Calculated properties

formula, case, method, remark, transition level below conduction band (+1/-1) [eV], "transition level below conduction band (+1/-1, after any downhill hop at each charge) [eV]"
interstitial H in amorphous InGaZnO4 of low density (4.75 g/cm³), mean over sites, DD-PBE0, "a learned potential made the glass; not checked against measurements; some of its traps are shallow in r2SCAN, and may ionise in a larger cell", 0.26, 0.27